Simulation summary

Rb$_{2}$Y$_{2}$NpO$_{6}$ (C2/m, no. 12) / r2SCAN+U / magnetic moment per atom: 0.00 μB per atom
LaRhCuSn$_{2}$ (P4/nmm, no. 129) / r2SCAN / density of states at the Fermi energy: 0.49 per eV per atom
C$_{15}$H$_{10}$BF$_{2}$NO (P$\bar{1}$, no. 2) / r2SCAN+rVV10 shifted to the HSE06 gap / energy at which direct absorption first reaches 1 per micrometre: 2.84 eV / computed onset energy in excess of the band gap E$_{g}$: 0.05 eV / energy at which direct absorption first reaches 10 per micrometre: 3.10 eV / direct optical absorption coefficient α at λ = 589 nm: 0.00 per μm / ideal solar cell efficiency η (thickness L = 0.5 μm, direct absorption): 6.5 %
Y$_{3}$NiSn$_{7}$ (Amm2, no. 38) / r2SCAN / imaginary part of the interband dielectric function at 0.5 eV: 98 / imaginary part of the interband dielectric function at 0.75 eV: 59 / imaginary part of the interband dielectric function at 1 eV: 44 / imaginary part of the interband dielectric function at 1.25 eV: 40 / imaginary part of the interband dielectric function at 1.5 eV: 32 / imaginary part of the interband dielectric function at 2 eV: 23